First-principles data

With PBEsol+DMFT at 600 K, paramagnetic, we obtain for Co2Mn3O8 (Pmn21) a maximum root-mean-square z component of the instantaneous local moment in DMFT of 3.14 Bohr magnetons, a DMFT long-time local moment along one axis in the paramagnetic state, maximum over sites of 2.96 Bohr magnetons and a paramagnetic DFT+DMFT gap of 2.14 eV.

Calculations on Cu₂VO₅ (#58) with r2SCAN+DMFT at 600 K, paramagnetic yield a maximum root-mean-square z component of the instantaneous local moment in DMFT of 0.92 Bohr magnetons.